Calculated properties

Sn2TaBa3O9 (P2/m, #10) / LDA (remark: doubtful: the average over energy may be far from the value at the Fermi level itself, and can even change the other way) / average DOS within approximately ±0.4 eV of the Fermi level: 0.077 states/eV per atom
HfS2Br2, Te at the S position (site 2 of 2) in a sheet, substituted fraction x = 1/12 / HSE06 / energy of substitution: 0.9 eV
Ag2CaSr2 (P4/mbm, #127), neutral native Ag interstitial, 30-atom supercell, referenced to the pure elements / r²SCAN / E_form: 0.5 eV
zinc aluminum telluride (P-42m, #111), Ni at the Al position, substituted fraction x = 1/8 / PBEsol+SOC (remark: doubtful: the moment doesn't fit the electron count, so bands are partly filled on this k-mesh) / total spin magnetic moment of the cell: 2.117 μB / largest local spin magnetic moment μ_spin: 0.941 μB / largest single-atom μ_orb (magnitude): 0.009 μB
InAg4Au (C2/m, #12) / PET-OMat-S (machine-learned potential) / E_form: -0.1 eV per atom
stannite CZGSe / HSE06 (remark: doubtful) / calculated maximum gap around the Fermi energy: 0.891 eV; vs experimental value: Cu2ZnGeSe4 (phase not stated): band gap 1.57 eV (300 K, direct, average or recommended value)
NiRuW2 (I4/mmm, #139) / MACE-MPA-0 (machine-learned potential) / lowest zone-center optical phonon frequency (negative if imaginary): 115.3 1/cm
ZnRuHf2 (P4/mmm, #123), (110)-oriented surface, 13.6 Å thin film / HSEsol / work function Φ: 4.4 eV